Simulation summary

Q: What does WC give for zinc-blende MgSe in #216 ((001) biaxial strain, ε = +1.2%)?
A: The cell volume per atom is 27 Å^3/atom.

Q: What does BEEF-vdW give for Y2CoRh2Ge in C2/m?
A: The cell volume per atom is 17 Å^3/atom.